1. C15H13BrO5S (P-1): r²SCAN+rVV10 energy above hull 276 meV/atom, cohesive energy 4.94 eV/atom, density 1.80 g/cm³
2. CsNaNpI6 (P-31c): r²SCAN+U mean Bader charge (Cs) 0.86 e, mean Bader charge (Na) 0.87 e, mean Bader charge (Np) 1.97 e, mean Bader charge (I) -0.62 e
3. monoclinic BaYAgS3 (P21/m): r²SCAN+rVV10 shear modulus 29.5 GPa, Young's modulus 74.8 GPa, Poisson ratio 0.27, density 4.78 g/cm³, hydrostatic bulk modulus 52.0 GPa, universal anisotropy index 0.72
4. orthorhombic TaO2Br (Cmcm): r²SCAN+rVV10 mean Bader basin volume (Ta) 9.6 Å³, mean Bader basin volume (O) 13.0 Å³, mean Bader basin volume (Br) 32.9 Å³
5. tetragonal La2Pd4GaP3 (P-4m2): DFT (r2SCAN) interband ε2 (3 eV) 10, interband ε2 (5 eV) 7.5
6. triclinic C10H12AgF3N2O2 (P-1): hybrid DFT (HSE06) calculated least direct gap 3.83 eV, calculated band gap with spin-orbit coupling 3.78 eV
7. monoclinic ordered ScPtIn1.5Ga0.5 (Cm): DFT (r2SCAN) (remark: metallic, and in good metals electrons carry most of the heat) bulk over shear modulus 2.74, longitudinal sound speed 4.18 km/s, transverse sound speed 2.07 km/s, mean sound speed 2.33 km/s, Debye temperature 256 K, minimum lattice thermal conductivity 0.64 W/(m K)
8. trigonal Ca3Au2Sb (P-3m1): DFT (r2SCAN) width of hyperbolic range 0.00 eV, mean interband ε2 from 800 to 2500 nm 25